Calculated properties

[r2SCAN+rVV10 + spin-orbit coupling] Ge substituting for B in free-standing single-layer h-BN (remark: the conduction band edge is a weakly bound state; such values missed their lab check): donor ionization energy (+1/0) = 4.94 eV, (0/−1) charge transition level below the CBM = 2.44 eV
[LAK] single missing O atom in a stack of amorphous Al₂O₃ between two TiN(001) electrodes with 5.2 further O atoms per nm², 3.8 Å from the electrode's outer plane at interface 2, in the amorphous Al2O3, at a site bonded to 3 Al, 8.6×10¹³ per cm² (remark: one site in one model): electrons donated by the defect to the electrode (Bader) = 0.87
[scalar-relativistic r2SCAN] free pair of neutral rhodium and osmium atoms, lowest electronic state found, the interaction energy over the bare nuclei's repulsion (remark: not checked against measurements; lacks spin-orbit coupling, which matters here): screening function Φ(R = 1.1 Å) = 0.00319, screening function Φ(R = 1.2 Å) = 0.00207, screening function Φ(R = 1.3 Å) = 0.00131, screening function Φ(R = 1.4 Å) = 0.000798, screening function Φ(R = 1.5 Å) = 0.000457, screening function Φ(R = 1.6 Å) = 0.000236
[r2SCAN on r2SCAN+rVV10 geometries] a-Al₂O₃ with F coverage of 7.2 nm⁻², Co atom (bonded to 7 C) of intact adsorbed CoCp(CO)2, coverage 0.90 per nm² (remark: one small patch, and a learned potential made the glass; the surface is metastable, as it has a lower form; a bond of the surface opens): ground-state Bader charge of Co = 0.60 e, QTAIM charge of Co in the presence of the core hole, including the hole's charge = 0.48 e, screening electrons gained by the adsorbate with the core hole (Bader count, which overstates charge transfer) = 0.06
[hybrid DFT (HSE06)] cubic yttrium sesquioxide, Al_Y-Hᵢ, in its lowest form at each charge (remark: the pair may not be bound; not checked against measurements): hydrostatic strain-induced shift in formation energy for charge state q = -1 at ΔV/V = -1.5%, with EF at the valence band maximum = -168 meV, hydrostatic strain-induced shift in formation energy for charge state q = -1 at ΔV/V = +1.5%, with EF at the valence band maximum = 158 meV, ΔEf at -2% biaxial strain in the (001) plane, lowest-energy defect orientation, q = -1, EF = E_VBM = -276 meV, ΔEf at +2% biaxial strain in the (001) plane, lowest-energy defect orientation, q = -1, EF = E_VBM = 125 meV, ΔE_form (-1% strain, uniaxial stress ∥ [110], q = -1, EF at VBM, most stable orientation) = -85 meV, ΔE_form (+1% strain, uniaxial stress ∥ [110], q = -1, EF at VBM, most stable orientation) = 13 meV
[RPBE] F2 adsorbed on Mo(110), with half a layer of O in threefold hollows (2×1), coverage 0.89 per nm², reacted: split into 2 × F (on Mo), 1 F-F bond opened: closest bonding distance of adsorbate F to surface Mo = 2.12 Å
[scalar-relativistic CCSD(T)] an isolated pair of neutral Cu and La atoms, lowest electronic state found, relative to the separate atoms (remark: not checked against measurements): interaction energy at a separation of 1 Å = 155.0 eV, interaction energy at a separation of 1.1 Å = 95.93 eV, interaction energy at a separation of 2.2 Å = -0.911 eV
[r2SCAN+rVV10] MeSO3H adsorbed on Ru(0001), with a full layer of H in fcc hollows, coverage 0.99 per nm², intact: shortest nonbonded H···Ru distance between adsorbate H and surface Ru = 2.72 Å, maximum change in S–O bond length upon adsorption = -0.011 Å, maximum change in O–H bond length upon adsorption = 0.010 Å